Simulation summary

## HfSiC2 (P-4m2)
HSE results
energy of formation: -0.01 eV/atom

## CuSr (#194)
r²SCAN results
energy of formation: -0.08 eV/atom

## FeNaSb2O6 (#146), on the lattice of NaFeBi2O6
v2-sregTM results
largest spin moment on one atom: 3.995 μB

## Ti2CrSiC4 (#156)
PET-OMat-S (machine-learned potential) results
volume: 11.9 Å³/atom

## chalcopyrite zinc tin nitride
optB88-vdW results
volume: 13.9 Å³/atom

## NiCo2Fe9 (#123)
GGA-PBEsol results
elastic constant C44: 142.6 GPa
Poisson's ratio (Hill average): 0.295
longitudinal speed of sound in a polycrystal: 6.347 km/s
transverse speed of sound in a polycrystal: 3.421 km/s
elastic Debye temperature: 510.9 K

## phosphorus (P) (#166), at 2 GPa
r2SCAN+D3(BJ) results
mean electron mass: 0.32 m_e
experiment: P (black phosphorus, Cmce) at ambient pressure: electron mass 0.33 m_e (single crystal, cyclotron mass, field perpendicular to ac plane, 10.4 meV, cyclotron resonance)

## ordered Hf0.5Ti0.5O2 (#113), +0.8% biaxial strain in the (001) plane
MS2 results
volume: 11.5 Å³/atom